Calculated properties

- triclinic Li20Sr10GeSi8O40 (P1): HSE06 net moment 0.00 μB per atom
- rhombohedral HgNiF6 (mercury nickel fluoride) (R-3): r²SCAN+rVV10 net moment 0.00 μB per atom
- rhombohedral Mo4Zr3Hf3N6S8Br4F2 (R3): r2SCAN net moment 0.00 μB per atom
- ZnB2O4 (Pc): r²SCAN+rVV10 net moment 0.00 μB per atom
- hexagonal intermetallic CoPt (P63/mmc): r2SCAN net moment 1.24 μB per atom [measured: CoPt (tetragonal, P4/mmm): saturation moment per atom 1.18 μB (low temperature)]
- La4CuAl3O12 (C2/c): r2SCAN net moment 0.00 μB per atom
- cubic Fe2TaGe (iron tantalum germanide) (Fm-3m): r2SCAN net moment 0.00 μB per atom
- Ba3Ta6Si4O26 (P-62m): r2SCAN net moment 0.00 μB per atom
- ThRu2Ge2 (I4/mmm): r2SCAN net moment 0.00 μB per atom
- hexagonal Ni3GeTe2 (P63/mmc): r²SCAN+rVV10 net moment 0.00 μB per atom
- tetragonal In8RbAs7Te2 (P-4m2): r2SCAN net moment 0.00 μB per atom
- LiScZrSn2Ta2O13 (P21): HSE06 net moment 0.00 μB per atom